Ge(111), with one H on each top Ge atom, etch step (*Ge)3Ge(NH2) + HCl(g) → (*Ge)2GeCl(NH2) + *GeH (HCl breaking the Ge-Ge back bond), 1.25 nm² cell by RPBE//r²SCAN+rVV10 (remark: r2SCAN+rVV10 missed its lab check on barriers; a higher saddle may lie on the way) => activation energy Ea, referenced to the adsorbed state 2.05 eV, saddle-point energy relative to the separated reactants 1.82 eV, reverse barrier 0.92 eV
α-cristobalite SiO₂(101) with a single-silanol density of 4.9 nm⁻², reaction O-AlCl(OH)* + H2O → O-Al(OH)2* + HCl (co-reactant's ligand exchange; following O-H* + AlCl3 → O-AlCl2* + HCl and then O-AlCl2* + H2O → O-AlCl(OH)* + HCl; the grafted Al is bonded to one O and one OH of the surface), 1.63 nm² supercell by r²SCAN+rVV10 (remark: this method missed its lab check on barriers; a higher saddle may lie on the way) => forward barrier from the adsorbed state 0.95 eV, saddle-point energy relative to the reactant asymptote -0.04 eV, reverse activation energy from an intermediate 0.63 eV, overall ΔE‡ including the desorption step (greatest rise from any state to any that follows it) 1.33 eV
Si(100)-(2×1), with one F on each dimer atom, etch step (*Si)2(*SiF)SiF + H2O(g) → (*Si)2SiF(OH) + *SiHF (H2O breaking the Si-Si dimer bond), 1.18 nm² cell by rev-vdW-DF2//r²SCAN+rVV10 (remark: r2SCAN+rVV10 missed its lab check on barriers) => forward barrier from the adsorbed state 1.15 eV
β-Si3N4(10-10) with 4.5 NH2 and 4.5 NH per nm², etch step (*N)2Si(OH)2 + H2O(g) → (*N)Si(OH)3 + *NH (H2O breaking the Si-N back bond; once the site has reacted with 1 H2O), 1.32 nm² cell by HSE06-D3(BJ)//r²SCAN+rVV10 (remark: r2SCAN+rVV10 missed its lab check on barriers; a lower path may exist) => forward barrier from the adsorbed state 2.42 eV, saddle-point energy relative to the separated-reactant asymptote 1.80 eV, reverse barrier 1.97 eV